Calculations on the unimolecular decomposition of isolated Co(NH₂)⁺ to NH₂ and Co⁺ with ωB97M-V//ωB97X-D3(BJ) (remark: not checked against measurements) yield an E_diss at 0 K of 2.92 eV. Calculations on the unimolecular decomposition InH₃⁻ → H⁻ + InH₂ in vacuum with ωB97M-V//ωB97X-D3(BJ) (remark: not checked against measurements) yield an E_diss at 0 K of 2.81 eV.